Simulation summary

Formula, Case, Functional, Remark, log10(R_Ru(0001)/R_SiOCH) for uptake at 250 °C
"bare Ru(0001) vs. methylated a-SiO2 as a SiOCH model (2.8 nm⁻² Si-CH3, 1.4 nm⁻² OH)", "initial uptake of RuO4 after the inhibitor butylphosphonic acid (100 Pa; a full layer wherever it stays), precursor gas at 10 Pa", transition-state theory on optB88-vdW//r2SCAN+rVV10 (no better than guessing on published processes), "r2SCAN+rVV10 missed its lab check on sticking probabilities; first steps on ideal surfaces, not a film's selectivity; one patch of a glass that a learned potential made; the slab may have a lower form; this approach missed its lab check on selectivity; uptake on Ru(0001) may be too low; uptake on SiOCH may be too low", 1.3